Calculated properties

1. rhombohedral bismuth ruthenium oxide BiRuO3 (#161): DFT (r2SCAN) energy of formation -1.08 eV/atom
2. RuCuAl4 (P4/mmm): DFT (PBE) energy of formation -0.29 eV/atom
3. Mg2SnGeO6 (R3): DFT (PBEsol) energy of formation -2.15 eV/atom
4. BaCd2Sb2 (P-3m1): PBE+D4 (remark: doubtful: it includes the strain energy of another functional's geometry) energy of formation -0.50 eV/atom
5. trigonal Al6N3AsP2 (#157): RPBE+D3 (remark: doubtful: it includes the strain energy of another functional's geometry) energy of formation -0.62 eV/atom
6. monoclinic Y3In2Al2GaN8 (#8): DFT (LDA) (remark: doubtful: it includes the strain energy of another functional's geometry) energy of formation -1.07 eV/atom
7. orthorhombic scandium indium nitride Sc4InN5 (#71): DFT (PBEsol) energy of formation -1.62 eV/atom
8. orthorhombic indium gallium arsenide In4GaAs5 (#44): DFT (PBEsol) energy of formation -0.21 eV/atom